[DLPNO-CCSD(T)/CBS//B3LYP-D4 plus ωB97M-V/SMD solvation] wet-etch step in which aqueous HF2⁻ breaks the Si-H bond of SiGe (modeled as the cluster SiH(GeH3)(OH)-H), with 3 extra explicit water molecules and 1 M etchant, via an associative route (remark: this method missed its lab check): Gibbs free energy of activation ΔG‡ at 25 °C for the greatest climb from the reactants or any previously reached minimum = 65.3 kJ/mol, log₁₀(k_TST/s⁻¹) per bond (25 °C, [etchant] = 1 M) = 1.3
[LC-ωPBE-D3(BJ)/SMD//B3LYP-D4] cleavage of the Ti–O bond by H3PO4 in water for the Ti(OH)F2-OTi(OH)3 cluster model of TiO2, 3 further explicit waters, etchant at 1 mol/L, a second alternative to the lowest path found, a path on which the metal first binds the new group (remark: this method missed its lab check; the metal has fewer neighbors than in many solids, so may react far more easily than its film; the metal may hold too few waters; ωB97M-V's barriers on metals are below measured ones; forms with a further bridge, which can be much lower, were left out): Gibbs free energy of activation ΔG‡ at 25 °C for the greatest climb from the reactants or any previously reached minimum = 65.4 kJ/mol
[ωB97M-V/C-PCM//B3LYP-D4] aqueous cleavage of the Hf-O bond of Hf(OH)3-OZr(OH)3 (a cluster model of doped or mixed HfO2) by water, hydrolyzed in pure water, 3 more waters included explicitly (remark: this method missed its lab check; the metal has fewer neighbors than in many solids, so may react far more easily than its film; the metal may hold too few waters; ωB97M-V's barriers on metals are below measured ones; forms with a further bridge, which can be much lower, were left out): Gibbs free energy of activation ΔG‡ at 25 °C for the greatest climb from the reactants or any previously reached minimum = 58.0 kJ/mol, log10 of the Eyring rate constant per bond (s⁻¹) in pure water at 25 °C = 2.6
[ωB97M-V/C-PCM//B3LYP-D4] aqueous cleavage of the Si-O bond of Si-OH at a corner of the cage Si4O6, whose other corners bear H (a cluster model of SiO2) by water (helped by H3PO4), with 3 extra explicit water molecules and 1 M etchant, via an associative route (remark: this method missed its lab check; a structure keeps a stray imaginary mode): Gibbs free energy of activation ΔG‡ at 25 °C for the greatest climb from the reactants or any previously reached minimum = 66.6 kJ/mol, log₁₀(k_TST/s⁻¹) per bond (25 °C, [etchant] = 1 M) = 1.1